Q: What does PBEsol on HSE06 geometries give for a nearest-neighbor N(O)–Ca(Hf) pair in monoclinic HfO2 (charge +1, spin 1, on the O site with 3 Hf at a mean 2.08 Å, about C1 symmetry, nucleus: Hf with 7 O at 2.06 to 2.30 Å and 1 N at 2.93 Å, 2.93 Å from the atom with the most spin) (remark: the isotropic part lacks core polarization)?
A: The ¹⁷⁷Hf Fermi contact hyperfine interaction is 9.35 MHz and the ¹⁷⁷Hf anisotropic hyperfine parameter b (A∥ = a + 2b) is 1.04 MHz.

Task: estimate the HSE06 hybrid DFT result for a nearest-neighbor Y(Hf)–Ta(Hf) pair in ordered Hf0.5Zr0.5O2 in Pc, No. 7 (polar orthorhombic phase, Hf and Zr in alternate (001) planes, charge +1, spin 1/2, about C1 symmetry, nucleus: Hf with 7 O at 2.09 to 2.28 Å, 2.12 Å from the atom with the most spin) (remark: a lower, rearranged state exists; the isotropic part lacks core polarization).
Answer: ¹⁷⁷Hf Fermi contact hyperfine interaction -16.5 MHz and ¹⁷⁷Hf anisotropic hyperfine parameter b (A∥ = a + 2b) -0.51 MHz